DFT results

Q: What does r2SCAN give for Ge on Si's site next to Hf on Si's site in β-Si3N4 (P63/m) (charge -2)?
A: The net atomic charge from Bader analysis for one N atom 1.2 Å from the center of the defect is -1.88 e, the net atomic charge from Bader analysis for one N atom 1.9 Å from the center of the defect is -2.15 e, the N Bader charge averaged over 2 atoms located 2.4 Å from the center of the defect is -2.19 e, the net atomic charge from Bader analysis for one Si atom 2.7 Å from the center of the defect is 3.11 e, the net atomic charge from Bader analysis for one N atom 2.9 Å from the center of the defect is -2.15 e and the net atomic charge from Bader analysis for one N atom 3.0 Å from the center of the defect is -2.16 e.